* clean Ru(0001) versus NH$_2$/NH$_3$-terminated AlN(0001) (3:1 ratio, all topmost Al atoms capped), initial uptake of bis(ethylcyclopentadienyl)ruthenium after the inhibitor bis(dimethylamino)dimethylsilane (100 Pa; a full layer wherever it stays), precursor pressure of 10 Pa: transition-state theory on optB88-vdW//r2SCAN+rVV10 (no better than guessing on published processes) (remark: r2SCAN+rVV10 missed its lab check on sticking probabilities; first steps on ideal surfaces, not a film's selectivity; this approach missed its lab check on selectivity; uptake on AlN may be too low; uptake on Ru(0001) is rough) log10 of the uptake rate on Ru(0001) over that on AlN (150 °C) 28.3, log10 of the uptake rate on Ru(0001) over that on AlN (250 °C) 22.7, log10 of the uptake rate on Ru(0001) over that on AlN (350 °C) 18.9